DFT-r2SCAN predicts that Sr2AgAu3Sn4 in P-4m2 has a density of 8.90 g/cm³.
r2SCAN+rVV10 predicts that NaAg3Br4 in I-42m has an energy of formation of -0.68 eV per atom.